1. amorphous InGaZnO4 with a low mass density of 5.53 g cm⁻³, 12 O atoms (those within 4 Å of the defect) at an O vacancy (charge 0; the missing O was bonded to 1 In, 2 Ga and 1 Zn; nearest metals Zn at 1.5 Å, Ga at 1.7 Å, Ga at 2.3 Å, In at 2.4 Å and Ga at 3.7 Å): r²SCAN (remark: not checked against measurements; a learned potential made the glass) mean initial-state O 1s binding-energy shift (relative to the same atoms without the defect) -0.01 eV
2. cubic V in Im-3m, O(i), at 1 bar O2, assuming no compound formation: PBEsol on rescaled r2SCAN geometries (remark: the same calculation in r2SCAN missed its lab check on heats of solution; run without spin, though r2SCAN would give the crystal moments; beyond the dilute limit, so only a formal value) log10 of the solubility in O atoms per host atom (100 °C) 57.1, log10 of the solubility in O atoms per host atom (400 °C) 29.7, log10 of the solubility in O atoms per host atom (800 °C) 17.1
3. bare Ru(0001), reaction HfCp(NMe2)3 → Hf(C5H5)(NMe2)2* + NMe2* (HfCp(NMe2)3 = (cyclopentadienyl)tris(dimethylamido)hafnium) at a full inhibitor layer of 1,2,4-triazole (bound by triazole → C2H3N3*; 3.8 per nm²), 1.57 nm² cell, gas at 10 Pa: transition-state theory on optB88-vdW//r2SCAN+rVV10 (remark: not checked against measurements; a structure isn't fully relaxed; from a constrained structure, not a true saddle; the final products' energy is unknown; the inhibitors move aside, over an unknown barrier; with estimated vibrations) log10 of the net rate per site in s⁻¹, ignoring competing reactions (150 °C) -29.0, log10 of the net rate per site in s⁻¹, ignoring competing reactions (250 °C) -24.8, log10 of the net rate per site in s⁻¹, ignoring competing reactions (350 °C) -21.9
4. diamond-cubic Ge in Fd-3m, Al(Ge)–P(Ge) complex, at the measured lattice, charge 0, atom: P with 3 Ge at 2.40 to 2.41 Å and 1 Al at 2.41 Å, part of the defect: r²SCAN Bader charge of P (ground state) -0.93 e